DFT results

We ran r2SCAN+rVV10 with HSE06 band edges on tetragonal Ca4As2O(101) on top of rhombohedral Al2O3(01-12), coincidence cell 2 and found that its valence-band offset (Ca4As2O minus Al2O3) is 4.44 eV and its conduction-band offset (Ca4As2O minus Al2O3) is -1.90 eV.
We ran r2SCAN+rVV10 on trigonal Te(10-10)/TiO2(100) (P42/mnm) and found that its separation work is 0.336 J/m², its closest atomic contact across the interface is 3.07 Å and its interface dipole (ID) is -0.610 eV.
We ran r2SCAN+rVV10 on ζ-Fe2N-type W2C(101)/rhombohedral InSe(0001) (remark: this method failed a lab check: work of separation) and found that its separation work is 1.70 J/m².
When InSe(0001) (P63/mmc) on top of orthorhombic Ag3PSe4(010) is calculated with r2SCAN+rVV10 with HSE06 band edges, the valence-band offset (InSe minus Ag3PSe4) is 0.0178 eV and the conduction-band offset (InSe minus Ag3PSe4) is -0.188 eV.
When body-centered cubic Mo(100)/chalcopyrite CuAlTe2(001) is calculated with r2SCAN+rVV10, the closest atomic contact across the interface is 2.66 Å and the interface dipole (ID) is -1.36 eV.
When InOBr on WSe2 is calculated with r2SCAN+rVV10, the interlayer binding energy is 12.6 meV/Å^2, the interlayer separation is 3.50 Å and the interfacial dipole shift is 0.0184 eV.
We ran r2SCAN+rVV10 on α-CaF2(110)/cubic GaAs(110) and found that its separation work is 0.753 J/m², its closest atomic contact across the interface is 2.03 Å and its interface dipole (ID) is -2.03 eV.
We ran r2SCAN with HSE06 band edges on IrZr on amorphous Al2O3 (remark: a learned potential made the glass; doubtful) and found that its p-type Schottky barrier height is 4.66 eV.